DFT results

tetragonal Al2CaPd2 in I4/mmm by r2SCAN, from the optical spectrum -> intraband plasma frequency 5.88 eV
tetragonal BaInRhSn2 in I4mm by r2SCAN, from the optical spectrum -> intraband plasma frequency 4.08 eV
trigonal In4Te5 in P-3m1 by r2SCAN+rVV10, from the optical spectrum -> intraband plasma frequency 3.64 eV
cubic NiPS in P213 by r2SCAN, from the optical spectrum -> intraband plasma frequency 2.83 eV
rhombohedral HgLi6 in R-3 by r2SCAN, from the optical spectrum -> intraband plasma frequency 5.67 eV
rhombohedral LiMo6S8 in R-3, wavelength: 555, thickness: 200 by PBEsol, from the optical spectrum -> intraband plasma frequency 1.79 eV
cubic CRu3Sn in Pm-3m by r2SCAN, from the optical spectrum -> intraband plasma frequency 3.61 eV
antiperovskite PPt3Sr by r2SCAN, from the optical spectrum -> intraband plasma frequency 3.66 eV
tetragonal C6CaY2 in I4/mmm, wavelength: 532, thickness: 10 by PBEsol, from the optical spectrum -> intraband plasma frequency 5.02 eV
Mg2CuZn3 in P63/mmc by r2SCAN, from the optical spectrum -> intraband plasma frequency 6.53 eV
tetragonal Al4MgPt4 in P4/m, wavelength: 633, thickness: 10 by PBE, from the optical spectrum -> intraband plasma frequency 5.24 eV
orthorhombic Cd3Lu2Sn3 in Fmmm, wavelength: 633, thickness: 10 by r2SCAN, from the optical spectrum -> intraband plasma frequency 5.49 eV
hexagonal Pd3Ti in P63/mmc by r2SCAN, from the optical spectrum -> intraband plasma frequency 2.84 eV
cubic SrTl3 in Pm-3m, wavelength: 532, thickness: 10 by PBEsol, from the optical spectrum -> intraband plasma frequency 7.21 eV
tetragonal BaSb2Zn in I4/mmm by r2SCAN, from the optical spectrum -> intraband plasma frequency 3.44 eV
orthorhombic Al2MgSr in Cmcm by r2SCAN, from the optical spectrum -> intraband plasma frequency 4.04 eV
tetragonal MgPt2Sc in P4/mmm by r2SCAN, from the optical spectrum -> intraband plasma frequency 5.76 eV
LiAl3 in I4/mmm by r2SCAN, from the optical spectrum -> intraband plasma frequency 7.91 eV
tetragonal Cd3Se in P4/mmm, wavelength: 633, thickness: 10 by r2SCAN, from the optical spectrum -> intraband plasma frequency 5.49 eV
Ni2AlSi3 in C2221 by r2SCAN, from the optical spectrum -> intraband plasma frequency 4.73 eV
LiCaGa in Pnma, wavelength: 350, thickness: 10 by PBEsol, from the optical spectrum -> intraband plasma frequency 3.51 eV
cubic PtTiZn2 in Fm-3m by r2SCAN+rVV10, from the optical spectrum -> intraband plasma frequency 2.76 eV
orthorhombic Ba3Ge5 in Cmcm by r2SCAN, from the optical spectrum -> intraband plasma frequency 2.19 eV
trigonal MgPd2Sn2 in P-3m1, wavelength: 633, thickness: 10 by PBEsol, from the optical spectrum -> intraband plasma frequency 4.79 eV